La₃TiBi₅ [P6₃/mcm], K_La, 1 in 12 / HSE06 hybrid DFT / substitutional energy: 2.23 eV
211 MAX phase Ta₂AlC, Li_Ta, 1 in 16 / HSE06 hybrid DFT (remark: doubtful) / substitutional energy: 1.67 eV
TiTaRuCo [Pmmm], Mn substituting for Co, 1 in 8 / GGA-PBEsol / substitutional energy: -0.32 eV
Hf₂FePdCu₂Al₂ [Pmm2], Au_Pd, 1 in 4 / MACE-MPA-0 (machine-learned potential) / substitutional energy: 0.61 eV
CaLaPt4 [F-43m], Au substituting for Pt, 1 in 16 / GGA-PBEsol / substitutional energy: 0.49 eV
Cu2CdGeSSe3 [P1], Na substituting for Cd, 1 in 5 / DFT-LDA (remark: doubtful: it includes the strain energy of another functional's geometry) / substitutional energy: -0.54 eV
Mo3VS3Se5 [P3m1], As substituting for Se (site 4 of 5), 1 in 15 / HSE06+D3(BJ) (remark: doubtful: it includes the strain energy of another functional's geometry) / substitutional energy: 1.76 eV
D019 MoIr₃, Pd_Ir, 1 in 18 / GGA-PBEsol / substitutional energy: 0.70 eV
Sc₅SiS₅ [C2/m], Hf_Sc (site 1 of 3), 1 in 20 / HSE06 hybrid DFT / substitutional energy: 0.86 eV
In [I4/mmm], Nb substituting for In, 1 in 32 / SevenNet-l3i5 (machine-learned potential) / substitutional energy: 1.04 eV
ScRh₂Ni [P4/mmm], Cu_Ni, 1 in 8 / GGA-PBEsol / substitutional energy: 0.10 eV
wurtzite-stannite Cu2ZnGeS4 [Pmn21], Cl substituting for S (site 1 of 3), 1 in 16 / r2SCAN meta-GGA / substitutional energy: 0.64 eV
CaZn2GaSi [I-4m2], Pb substituting for Ga, 1 in 5 / HSE06 hybrid DFT (remark: doubtful) / substitutional energy: 0.92 eV
Fe2AlB2 [Cmmm], Mn substituting for Fe, 1 in 10 / GGA-PBEsol / substitutional energy: -0.14 eV
thortveitite-type scandium pyrogermanate, Si_Ge, 1 in 6 / HSE06 hybrid DFT / substitutional energy: -3.59 eV
TaMo₂B₂ [P4/mbm], Al_B, 1 in 12 / PET-OMat-S (machine-learned potential) / substitutional energy: 1.78 eV
Ca₈As₅Se [I4̄], Bi_As (site 1 of 2), 1 in 10 / GGA-PBEsol / substitutional energy: 0.85 eV
beta-tellurium trioxide, P_Te, 1 in 8 / DFT-LDA (remark: doubtful: it includes the strain energy of another functional's geometry) / substitutional energy: -0.15 eV
GeAs2Te4 [R-3m], Cl substituting for Ge, 1 in 4 / MACE-MPA-0 (machine-learned potential) (remark: doubtful: it includes the strain energy of another functional's geometry) / substitutional energy: 0.14 eV
In₄GaP₄Sb [Cm], O_P (site 2 of 4), 1 in 12 / MACE-MPA-0 (machine-learned potential) / substitutional energy: -1.16 eV
RhCu₃Al₆ [P3m1], In_Al (site 1 of 6), 1 in 18 / GGA-PBEsol / substitutional energy: 0.59 eV
Na2SnF6 [P-31m], Cl substituting for F, 1 in 36 / r2SCAN meta-GGA (remark: doubtful: the cell isn't fully relaxed) / substitutional energy: 2.52 eV
CsTlTe [P3m1], Zn_Tl, 1 in 9 / GGA-PBEsol (remark: doubtful) / substitutional energy: 0.64 eV
VCr₃ [P4/mmm], Mo_V, 1 in 8 / GGA-PBEsol / substitutional energy: 0.49 eV